We ran r2SCAN meta-GGA on an O atom (bonded to 2 In and 2 Ga; 3.66 Å from the defect) at interstitial H (charge +1; as a hydroxyl; nearest metals In at 2.6 Å, In at 2.6 Å, Zn at 2.8 Å, Ga at 3.0 Å and Ga at 3.0 Å) in amorphous InGaZnO$_4$ with a low mass density of 5.53 g cm⁻³ (remark: not checked against measurements; a learned potential made the glass; without the cell's charged background, about 0.2 eV higher per unit of positive charge; with the core hole its sign may differ) and found that its initial-state O 1s binding-energy shift (relative to its element's mean in the defect-free film) is 0.71 eV and its initial-state O 1s binding-energy shift (relative to the same atom without the defect) is 0.11 eV.